Computed values

Crystal, Space group, Case, Functional, Result
hafnium titanium oxide HfTiO4, Pmmm, -2.4% [100] uniaxial strain, r2SCAN meta-GGA, d_max from Ti to its first coordination shell 2.058 angstrom; average transverse strain 0.779 %
cadmium mercury sulfide CdHgS2, P3m1, "biaxial ε∥ = -1.2%, (10-10) plane", DFT (PBE), mean atomic volume 26.2 Å³/atom